Calculations on LaTlSSe (space group R3m) with GGA-PBEsol yield a formation enthalpy of -1.5 eV atom⁻¹.